{"formula": "CrIr3", "sg": "Pm-3m, no. 221", "case": "Pt at the Cr position (Pt(Cr)), 25% Pt", "xc": "r²SCAN+rVV10", "density of states within about 0.4 eV of the Fermi level [states/eV per atom]": 0.793, "spin polarisation near the Fermi level [%]": 16.81, "net spin moment of the cell [μB]": 3.686, "largest spin moment on one atom [μB]": 2.450}